formula, symmetry, system, method, remark, result
SSeZn2, #156, biaxially strained by -1.5% in the (0001) plane, HSE06@PBE, -, computed minimum direct band gap 2.395 eV
In4PAs3, Pmm2, "+3.6% biaxial strain in the (001) plane, other dimensions held", PET-OMat-S (machine-learned potential), without LO-TO splitting, highest optical phonon frequency at Γ 260 cm⁻¹